Calculated properties

* Ca3P4 (Fdd2): PET-OMAD-S+D3(BJ) (machine-learned potential) volume 20.5 Å³/atom
* indium gallium sulfide InGaS₂ (P-6m2, No. 187), at 0.5 GPa: LDA volume 22.4 Å³/atom
* Na₄MgAg intermetallic (I422, No. 97): PET-OMAD-S (machine-learned potential) volume 29.0 Å³/atom
* NbWSSe₃ (P3m1, No. 156): rev-vdW-DF2 volume 20.7 Å³/atom